{"formula": "Ir2PdGa3 (101) surface", "sg": "P4/mmm, no. 123", "case": "thickness t = 11.2 Å", "xc": "r2SCAN+SOC", "DOS within ~0.2 eV of E_F [states/eV per atom]": 0.352}
{"formula": "CrVO4-type InVO4", "case": "Zn at the vanadium position, 1/6 substitution", "xc": "PBEsol", "ΔE_sub [eV]": 10.08}
{"formula": "LaYSc2Cu4O8", "sg": "C2/m", "xc": "PBEsol", "remark": "doubtful: it relaxed to a cell whose proportions differ from the given one's by over 8%", "atomic volume [A^3/atom]": 14.5}
{"formula": "Cs2OsO2F4", "sg": "C2/m, no. 12", "xc": "SOGGA11-X", "remark": "doubtful", "calculated largest gap near E_F [eV]": 5.650}
{"formula": "Cd2HgZn2S5 (010) surface", "sg": "Cm, no. 8", "case": "thickness t = 6.0 Å", "xc": "SevenNet-0 (machine-learned potential)", "surface energy per unit area [J/m^2]": 0.35}
{"formula": "Cu2SiS3", "sg": "Fdd2, no. 43", "case": "O at the S position (site 3 of 3), 1/12 substitution", "xc": "PBEsol", "ΔE_sub [eV]": -1.99}
{"formula": "Ba2LaNbO6", "sg": "C2/m, no. 12", "case": "Bi at the Nb position, 1/4 substitution", "xc": "r²SCAN", "ΔE_sub [eV]": 7.02}
{"formula": "Ag3VSe4", "sg": "P-43m", "case": "neutral Se vacancy, 32-atom cell", "xc": "r²SCAN", "mean radial shift ⟨Δr⟩ of the defect's first neighbours (negative if inward) [angstrom]": -0.573, "largest displacement of a host atom [angstrom]": 0.852}